First-principles data

[vdW-DF3-opt2] wurtzite-derived Mg2SbN3(100), 15.4 Å film: computed lowest direct bandgap = 1.550 eV